DFT results

- rhombohedral Na3TiF7 (R3m): TASK (remark: doubtful) hole conductivity effective mass (directional harmonic mean) 4.033 m_e
- rhombohedral ordered Cd0.2Zn0.8S (R3m): r²SCAN+D3(BJ) hole conductivity effective mass (directional harmonic mean) 0.579 m_e
- monoclinic Mg6S2Te3Se (Cm): DFT (PBEsol) hole conductivity effective mass (directional harmonic mean) 0.464 m_e, Hill shear modulus 13.69 GPa, Young's modulus E in the Hill approximation 37.09 GPa, Poisson's ratio from the Hill-averaged bulk and shear moduli 0.355, vL (polycrystal) 4.303 km s⁻¹
- LiIn2NbO6 (R3): DFT (r2SCAN) hole conductivity effective mass (directional harmonic mean) 2.173 m_e
- rhombohedral Zn2AlBiO6 (R3): DFT (r2SCAN) hole conductivity effective mass (directional harmonic mean) 2.151 m_e
- tetragonal Na2HgTe2 (I4/mmm): DFT-LDA (remark: doubtful) hole conductivity effective mass (directional harmonic mean) 0.664 m_e
- tetragonal aluminum monoxycarbide (I-42d): WC hole conductivity effective mass (directional harmonic mean) 1.287 m_e
- trigonal Ca2CdTe3 (P-3m1): DFT-LDA hole conductivity effective mass (directional harmonic mean) 0.347 m_e, Hill shear modulus 25.92 GPa, Young's modulus E in the Hill approximation 66.35 GPa, elastic modulus C11 84.50 GPa, elastic modulus C12 31.82 GPa